Computed values

O3 adsorbed on fluorinated monoclinic ZrO2(001) with 7.5 bridging F per nm², 0.93 intact molecules per nm² by HSE06-D3//r²SCAN+rVV10 (remark: not checked against measurements) → adsorption energy (negative if bound) -0.44 eV